When aqueous Sn-O scission with HF2⁻ as the etching species (Sn(OH)3-OSn(OH)3 cluster for SnO2) (no added explicit waters, c(etchant) = 1 mol dm⁻³, path starting with coordination of the new group to the metal) is calculated with PBE0-D3(BJ)/SMD//B3LYP-D4 (remark: this method missed its lab check; the change with temperature is unreliable; the metal has fewer neighbors than in many solids, so may react far more easily than its film; the metal may hold too few waters; with so few waters the barrier may be far off; ωB97M-V's barriers on metals are below measured ones; forms with a further bridge, which can be much lower, were left out), the log10 of the Eyring rate per bond in s⁻¹ (80 °C, 1 mol/L of etchant) is 6.2.
When F on O's site next to F on O's site in HfO2 (Pca21) (charge -1, spin 1/2, on the O site with 3 Hf at a mean 2.10 Å and the O site with 4 Hf at a mean 2.18 Å, about C1 symmetry, nucleus: O with 3 Hf at 2.02 to 2.18 Å, 2.18 Å from the atom with the most spin) is calculated with HSE06 (remark: this charge is never the stable one; the electron may be partly the host's own), the isotropic ¹⁷O hyperfine coupling a is -13.2 MHz, the axial ¹⁷O hyperfine coupling b (A∥ = a + 2b) is -3.42 MHz, the quadrupole coupling eQVzz/h of ¹⁷O is 1.94 MHz, the field-gradient asymmetry η is 0.42, the net spin on the atom (in its Voronoi cell) is 0.051 electrons and the net s spin on the atom (in its PAW sphere) is 0.001 electrons.
We ran r2SCAN on an Sb atom dissolved interstitially in amorphous Ru50Ta50 (geometry-optimized from the largest cavities, site average) (remark: a learned potential made the glass) and found that its Bader charge of Sb (at rest) is -0.26 e, its Bader volume of Sb (at rest) is 19.6 Å³, its magnetic moment of Sb (at rest) is 0 μB and its distance from Sb to its nearest atom (at rest) is 2.63 Å.
We ran r2SCAN on r2SCAN+rVV10 geometries on a C atom (in C4H10Al; bonded to 3 H and C; one of 2 alike) of the adsorbed product of the step O-H* + AlEt3 → O-AlEt2* + C2H6 on hydroxylated m-ZrO2(001) at a bridging OH coverage of 7.5 nm⁻² (surface coverage 0.93 nm⁻²) (remark: the product may have lower forms) and found that its Bader charge of C (ground state) is -0.01 e, its Bader charge of C (with the core hole, counting its charge) is -1.09 e, its adsorbate's gain of Bader electrons with the core hole (which overstates the charge transfer) is 0.09 and its range of the initial-state C 1s shifts over the like atoms (highest less lowest) is 0.33 eV.
When a substitutional C dopant paired with a Co interstitial in diamond cubic silicon (total magnetic moment 2 μB for q = +1 and 1 μB for q = 0) is calculated with HISS (remark: the pair isn't bound at some charges; such values missed their lab check), the emission width at 0 K (hole capture at charge 0) is 0.19 eV.
When gaseous Cr(CO)4(CNMe) (name: tetracarbonyl(methyl isocyanide)chromium) is calculated with ωB97X-D3(BJ), the shortest Cr-C distance (center to ligand) is 1.835 Å, the longest Cr-C distance (center to ligand) is 1.993 Å, the smallest C-Cr-C angle is 89 degrees and the largest C-Cr-C angle is 178 degrees.
When a C atom (in C6H14N; bonded to 3 H and C; one of 4 alike) of the adsorbed product of the step SiH3(NiPr2) → SiH3* + NiPr2* on bare GaAs(110) (coverage 0.74 per nm²) is calculated with r2SCAN+rVV10 (remark: the product may have lower forms), the bond length C-H is 1.09 Å, the bond length C-C is 1.53 Å and the height above the adsorbate-free surface's top heavy atom is 3.3 Å.
We ran PBE0-D3(BJ)//ωB97X-D3(BJ) on the gas-phase ligand exchange ScCp2Cl + Zn(C2H5)2 → Sc(C2H5)Cp2 + Zn(C2H5)Cl (remark: not checked against measurements) and found that its reaction enthalpy at 298 K is 59.1 kJ/mol.